First-principles data

r²SCAN predicts that an H atom (neighbours Ga at 1.58 Å (which has 3 O), Zn at 2.10 Å (2 O); nearest O at 2.77 and 2.77 Å) at an O vacancy holding two H (charge 0; as two H on metals; the missing O was bonded to 1 Ga and 3 Zn; nearest metals Zn at 1.6 Å, Ga at 2.0 Å, Zn at 2.2 Å, Zn at 2.3 Å and Ga at 3.3 Å) in a-Ga-Zn-O (cation ratio Ga:Zn = 1:5) (remark: such values missed their lab check, which had only other elements; a learned potential made the glass) has a quadrupole coupling C_Q of ²H of 0.067 MHz and a field-gradient asymmetry η of 0.23.
HSE06 on r2SCAN geometries gives an H atom (neighbours Zn at 1.64 Å (which has 3 O), In at 2.03 Å (4 O); nearest O at 2.68 and 2.77 Å) at an O vacancy holding one H (charge -1; as H on metal; the missing O was bonded to 2 In and 2 Zn; nearest metals In at 1.7 Å, In at 2.1 Å, Zn at 2.3 Å, Zn at 2.3 Å and In at 3.2 Å) in In-Ga-Zn oxide (amorphous, 4:2:3 metal atomic ratio) (remark: such values missed their lab check, which had only other elements; a learned potential made the glass; metals trap two of the electrons, and in HSE06 such forms are almost never as stable as charge +1) a quadrupole coupling C_Q of ²H of 0.066 MHz and a field-gradient asymmetry η of 0.15.
LAK on r2SCAN geometries gives an H atom (neighbours In at 1.81 Å (which has 4 O), In at 2.08 Å (5 O), In at 2.21 Å (3 O); nearest O at 2.47 and 2.63 Å) at an O vacancy with one H 2.5 Å away (charge -1; as H on metal; the missing O was bonded to 3 In; the metals nearest to the vacant site are In at 1.9 Å, In at 2.2 Å, In at 2.4 Å, In at 2.5 Å and Ga at 3.6 Å) in In-Ga-Zn oxide (amorphous, 5:1:6 metal atomic ratio) (remark: such values missed their lab check, which had only other elements; a learned potential made the glass; it may ionize in a larger cell; metals trap two of the electrons, and in HSE06 such forms are almost never as stable as charge +1; includes a lasting rearrangement of the glass) a quadrupole coupling C_Q of ²H of 0.056 MHz and a field-gradient asymmetry η of 0.48.
r²SCAN predicts that an H atom (neighbours Ga at 1.55 Å (which has 3 O), In at 2.19 Å (3 O); nearest O at 2.56 and 2.67 Å; H at 2.19 Å) at an O vacancy holding two H (charge 0; as two H on metals; the missing O was bonded to 1 In and 2 Ga; nearest metals In at 1.9 Å, Ga at 2.0 Å, Ga at 2.5 Å, Ga at 3.2 Å and Ga at 3.6 Å) in amorphous In-Ga-Zn oxide (In:Ga:Zn = 2:3:1) (remark: such values missed their lab check, which had only other elements; a learned potential made the glass; includes a lasting rearrangement of the glass) has a quadrupole coupling C_Q of ²H of 0.083 MHz and a field-gradient asymmetry η of 0.15.